Calculated properties

| Crystal | System | Method | Remark | Log10 of the uptake rate on Ru(0001) over that on fluorinated Si3N4 (150 °C) |
|---|---|---|---|---|
| bare Ru(0001) versus amorphous Si3N4 with 4.3 F and 4.3 NH per nm² | initial uptake of tricarbonyl(trimethylenemethane)ruthenium with no inhibitor, p_precursor = 10 Pa | transition-state theory on optB88-vdW//r2SCAN+rVV10 (no better than guessing on published processes) | r2SCAN+rVV10 missed its lab check on sticking probabilities; first steps on ideal surfaces, not a film's selectivity; one patch of a glass that a learned potential made; the slab has a lower form; this approach missed its lab check on selectivity; uptake on Ru(0001) may be too high; uptake on fluorinated Si3N4 may be too low | 12.7 |